Computed values

[r²SCAN+rVV10] monoclinic SrSn2O3 (P21/c), temperature: 300: c-axis κ_lat at 300 K from first-principles Boltzmann transport (r²SCAN) = 3.54 W/(m·K)
[DFT-r2SCAN] tetragonal Cu4CdZnSn2S8 (P-42m): c-axis κ_lat at 300 K from first-principles Boltzmann transport (r²SCAN) = 5.97 W/(m·K)
[DFT-r2SCAN] monoclinic GeSi2O6 (C2), temperature: 300: c-axis κ_lat at 300 K from first-principles Boltzmann transport (r²SCAN) = 9.75 W/(m·K)
[DFT-r2SCAN] MgBeS2 (Pna21), temperature: 300, grain: 20: c-axis κ_lat at 300 K from first-principles Boltzmann transport (r²SCAN) = 18.16 W/(m·K)
[DFT-r2SCAN] orthorhombic AgMg2InSe4 (Pmn21), temperature: 300: c-axis κ_lat at 300 K from first-principles Boltzmann transport (r²SCAN) = 1.79 W/(m·K)
[DFT-r2SCAN] chalcopyrite MgSiP2, temperature: 300: c-axis κ_lat at 300 K from first-principles Boltzmann transport (r²SCAN) = 26.06 W/(m·K)
[DFT-r2SCAN] orthorhombic PbTi2O6 (Pbcn), temperature: 300: c-axis κ_lat at 300 K from first-principles Boltzmann transport (r²SCAN) = 4.54 W/(m·K)
[r²SCAN+rVV10] rhombohedral InGeSe3 (R-3), temperature: 300: c-axis κ_lat at 300 K from first-principles Boltzmann transport (r²SCAN) = 1.20 W/(m·K)
[DFT-r2SCAN] monoclinic Mg2InSbN4 (Pc), temperature: 300: c-axis κ_lat at 300 K from first-principles Boltzmann transport (r²SCAN) = 41.82 W/(m·K)
[DFT-r2SCAN] La3SbN2 (P21/m), temperature: 300: c-axis κ_lat at 300 K from first-principles Boltzmann transport (r²SCAN) = 1.35 W/(m·K)
[DFT-r2SCAN] Cu2CdSnSeS3 (Cm), temperature: 300: c-axis κ_lat at 300 K from first-principles Boltzmann transport (r²SCAN) = 5.23 W/(m·K)
[r²SCAN+rVV10] CaGa2Te4 (I422), temperature: 300: c-axis κ_lat at 300 K from first-principles Boltzmann transport (r²SCAN) = 2.45 W/(m·K)
[r²SCAN+rVV10] Zn3BeTe4 (I-42m), temperature: 300: c-axis κ_lat at 300 K from first-principles Boltzmann transport (r²SCAN) = 15.19 W/(m·K)
[DFT-r2SCAN] Ag2CdGeSe4 (I-4), temperature: 300: c-axis κ_lat at 300 K from first-principles Boltzmann transport (r²SCAN) = 0.47 W/(m·K)
[r²SCAN+D4] monoclinic Ge2S3 (C2), temperature: 300: c-axis κ_lat at 300 K from first-principles Boltzmann transport (r²SCAN) = 1.26 W/(m·K)
[DFT-r2SCAN] trigonal MgGeTeO6 (P312), temperature: 300: c-axis κ_lat at 300 K from first-principles Boltzmann transport (r²SCAN) = 7.15 W/(m·K), lattice thermal conductivity enhancement on isotopic purification at 300 K (r2SCAN) = 2.8 %
[r²SCAN+rVV10] orthorhombic BiScS3 (Pnma), temperature: 300: c-axis κ_lat at 300 K from first-principles Boltzmann transport (r²SCAN) = 1.26 W/(m·K)
[DFT-r2SCAN] ZnAlON (Pca21), temperature: 300: c-axis κ_lat at 300 K from first-principles Boltzmann transport (r²SCAN) = 31.60 W/(m·K), lattice thermal conductivity enhancement on isotopic purification at 300 K (r2SCAN) = 4.37 %
[DFT-r2SCAN] tetragonal Ag2CdSnTe4 (I-4), temperature: 300: c-axis κ_lat at 300 K from first-principles Boltzmann transport (r²SCAN) = 1.44 W/(m·K)
[DFT-r2SCAN] Ag2MgGeO4 (Pc), temperature: 300: c-axis κ_lat at 300 K from first-principles Boltzmann transport (r²SCAN) = 0.82 W/(m·K)
[DFT-r2SCAN] wurtzite-stannite Cu2MgSiSe4: c-axis κ_lat at 300 K from first-principles Boltzmann transport (r²SCAN) = 3.73 W/(m·K)
[DFT-r2SCAN] stannite Cu2CdSiTe4 (I-42m), temperature: 300: c-axis κ_lat at 300 K from first-principles Boltzmann transport (r²SCAN) = 4.13 W/(m·K)
[DFT-r2SCAN] tetragonal AgHg2AlTe4 (I-4), temperature: 300, grain: 20: c-axis κ_lat at 300 K from first-principles Boltzmann transport (r²SCAN) = 0.70 W/(m·K)
[DFT-r2SCAN] tetragonal TiSn4O10 (P-421m), temperature: 300: c-axis κ_lat at 300 K from first-principles Boltzmann transport (r²SCAN) = 4.64 W/(m·K)